First-principles data

Q: What does r2SCAN+rVV10 give for C<sub>9</sub>H<sub>3</sub>FMn<sub>2</sub>O<sub>6</sub> (C2/c, no. 15)?
A: The mean atomic spin moment of manganese including its induced spin density is 5 μB.

Task: estimate the DFT-r2SCAN result for YSc<sub>2</sub>PtGa<sub>3</sub>Ge<sub>2</sub> (Amm2, no. 38).
Answer: plasma frequency ω<sub>p</sub> 3.05 eV, rms band velocity at the Fermi level 3.87 ×10⁵ m/s, figure of merit ρ<sub>0λ</sub> 22.8 ×10⁻¹⁶ Ω m², minimum plasma energy ħω_p 2.90 eV, maximum plasma energy ħω_p 3.27 eV and resistivity × MFP along the best axis 21.4 ×10⁻¹⁶ Ω m²